At the r²SCAN level, Ni8GeAs2 (space group C2/m) shows a B0 of 184 GPa.
According to r2SCAN+rVV10, C₁₄H₁₃N₃O₈ (space group #2) has a formation energy per atom of -0.36 eV atom⁻¹.